DFT results

2H-molybdenum disulfide, Na(Mo) center
functional: r²SCAN+rVV10 with HSE06 band edges
remark: a charge may not be stable; a lower state may be missing; an unsure finite-size correction
trap level Et − Ev (−2/−3): 1.42 eV
trap depth Ec − Et (−2/−3): 0.06 eV

wurtzite-structure ZnO with 8.33% of its cation sites occupied by Be, (0001) growth plane, -2% biaxial strain, disorder represented by a single quasi-random Zn44Be4O48 supercell
functional: r²SCAN+rVV10
effective CN of Zn: 4.0
average length of bonds to Zn: 1.951 Å
effective CN of Be: 4.0
average length of bonds to Be: 1.674 Å
effective CN of O: 3.8
average length of bonds to O: 1.908 Å

an isolated pair of neutral Zr and Tl atoms, lowest electronic state found, head-on collision, by centre-of-mass energy
functional: scalar-relativistic LDA
remark: not checked against measurements; lacks spin-orbit coupling, which matters here
internuclear separation at closest approach for E = 1 eV: 2.122 Å
internuclear separation at closest approach for E = 3 eV: 2.000 Å
internuclear separation at closest approach for E = 10 eV: 1.791 Å
internuclear separation at closest approach for E = 30 eV: 1.539 Å
internuclear separation at closest approach for E = 100 eV: 1.237 Å

the reaction Zr(Cp)* + H* → Zr* + CpH* on Si-terminated ZrSi2(021) (axes c < a < b)
functional: optB88-vdW//rev-vdW-DF2
remark: this method puts whole depositions too far uphill
reaction energy relative to isolated adsorbed species, without coadsorbate interactions: 1.96 eV

monoclinic (P21/c) Hf0.5Zr0.5O2 with Te on 6.25% of the cation sites, stress-free, one quasi-random Hf15Zr15Te2O64 cell
functional: DFT (PBEsol)
remark: not checked against measurements
relative energy (polar Pca2_1 phase = 0): -56.7 meV per formula unit

single Hf adatom on the Mo(110) surface
functional: r²SCAN+rVV10
remark: this method missed its lab check on metal adatoms
adatom adsorption energy E_ads (gas-phase atom as zero, negative if bound): -6.282 eV

the fcc Cu(111) / Os2Al3-type Os2Al3(110) junction, listed from the bottom up, matched at 12:2 surface cells, strained by up to 2.3%, each crystal's close-packed rows turned from the last one's by 12°
functional: PBEsol + spin-orbit coupling + Landauer transport
remark: the same calculation in r2SCAN missed its lab check on sharp joins of pure metals; an idealized interface
areal resistance: 2.50 fΩ m²
R̄ (incident from bottom Cu): 77.0 %
mean R for electrons entering the interface from the upper Os2Al3: 51.4 %
area-normalized Landauer conductance: 0.2564 ×10¹⁵ S/m²

wurtzite AgI, 180° domain wall, (10-10) wall plane, zigzag polarity inversion boundary (IDB*)
functional: HSE06 on r²SCAN+rVV10 geometries
remark: not checked against measurements; sensitive to the k-mesh; a lower form on the path isn't counted
wall energy: 155.2 mJ/m²